RePt2SSe5 in P3m1 by r2SCAN+rVV10 (remark: doubtful) -> energy of formation -0.31 eV/atom
MnCu2Ga in F-43m by r2SCAN-L -> volume 13.0 Å³/atom
In2PSb in P-4m2, at 1.5 GPa by DFT (r2SCAN) -> volume 23.7 Å³/atom
Co4Pd4Ni in I4/mmm by mBEEF -> theoretical band gap 0.00 eV
CdGeS2 in P4/mmm, at the lattice parameters of MgGeS2 by LAK -> density of states within about 0.2 eV of the Fermi level 0.033 states/eV per atom
CaSiF6 in R-3, +1% uniaxial strain along [0001] by DFT (r2SCAN) (remark: doubtful: it relaxed to a cell whose proportions differ from the given one's by over 8%) -> median energy of the optical transitions 18.30 eV, energy relative to the unstrained cell 0.222 meV/atom, uniaxial stress, positive in tension 0.430 GPa
Zn2Si2PSb2As in P1, P1 order with 50% unlike pairs by hybrid DFT (HSE06) -> energy of formation -0.13 eV/atom
YN2 in Fm-3m by rMS-RPBEl -> density of states within about 0.2 eV of the Fermi level 1.187 states/eV per atom, mean Fermi velocity 3.695 10⁵ m/s
CsMg3CdP3 in Pmm2 by DFT-PBEsol -> hole mass (harmonic mean over directions) 1.375 m_e, shear modulus (Hill average) 20.77 GPa, Young's modulus (Hill average) 51.30 GPa, Poisson's ratio (Hill average) 0.235, longitudinal speed of sound in a polycrystal 4.161 km/s
SrZrO3 in Cmcm, at 2.5 GPa by HSE06+BSE -> refractive index at 589 nm with excitons 2.166
MnZn3Pt12 in Im-3m by optB88-vdW (remark: doubtful: it includes the strain energy of another functional's geometry) -> energy of formation -0.31 eV/atom
ordered Ge0.75Sn0.25Se0.5Te0.5 in P4mm, +1.6% [110] uniaxial strain by DFT (r2SCAN) -> volume 26.9 Å³/atom